r²SCAN+D3(BJ) run on ordered Mg0.5Cd0.5SiAs2 in I-4, #82, +1.2% uniaxial strain along [110] finished: theoretical direct band gap = 1.527 eV